DFT results

Task: estimate the PET-MAD-S 1.6+D3(BJ) (machine-learned potential) result for Zn2Cd4TeS5 (C2, No. 5).
Answer: volume 24.3 Å³ per atom

Task: estimate the GGA-PBE result for the (110) face of InLi3 (Fm-3m, No. 225) (film 9.4 angstroms in thickness).
Answer: mean distance to the nearest neighbour 2.828 Å, distance between the film's outermost nuclei 7.399 Å and shortest distance between two atoms 2.787 Å